Calculated properties

Ti3NbC in C2/m, interstitial Ga / r2SCAN meta-GGA (remark: with one Nb atom pushed out of its site) / relaxation volume Ω_rel of an interstitial gallium atom: 17.8 Å^3
ZnHg₂Se₃ in Cc, Gaᵢ / r2SCAN+rVV10 / relaxation volume Ω_rel of an interstitial gallium atom: 22.6 Å^3 / change in total cell magnetisation on addition of one gallium atom: 0.00 μB
AlGa₂Ti₄Ge₅ in I4̄m2, Gaᵢ / r2SCAN meta-GGA (remark: with one Al atom pushed out of its site) / relaxation volume Ω_rel of an interstitial gallium atom: 22.6 Å^3
TiGeSi in C2/c, Gaᵢ / r2SCAN meta-GGA / relaxation volume Ω_rel of an interstitial gallium atom: 23.5 Å^3 / change in total cell magnetisation on addition of one gallium atom: 0.00 μB